* Cs1 K1 La2 O4 (space group #187): DFT-PBEsol elastic stiffness c13 30.90 GPa, elastic stiffness c33 104.8 GPa, elastic stiffness c44 16.50 GPa, Hill-averaged Poisson ratio 0.306, longitudinal wave speed cL in a polycrystal 4.545 km/s, S-wave velocity of the polycrystalline material 2.404 km/s
* Cs1 K2 Rb1 Sb2 Zn1 (space group #160): DFT (LDA) elastic stiffness c13 8.26 GPa, elastic stiffness c33 33.90 GPa, elastic stiffness c44 1.31 GPa, Hill-averaged Poisson ratio 0.373, longitudinal wave speed cL in a polycrystal 2.409 km/s, S-wave velocity of the polycrystalline material 1.083 km/s
* Cs2Li2SeTe (space group P4mm): DFT-PBEsol elastic stiffness c13 12.68 GPa, elastic stiffness c33 28.27 GPa, elastic stiffness c44 8.48 GPa, Hill-averaged Poisson ratio 0.250, longitudinal wave speed cL in a polycrystal 2.773 km/s, S-wave velocity of the polycrystalline material 1.600 km/s
* Ag1 Lu1 Pd2 (space group #123): DFT-HSE06 elastic stiffness c13 94.79 GPa, elastic stiffness c33 182.6 GPa, elastic stiffness c44 51.59 GPa, Hill-averaged Poisson ratio 0.322, longitudinal wave speed cL in a polycrystal 3.963 km/s, S-wave velocity of the polycrystalline material 2.029 km/s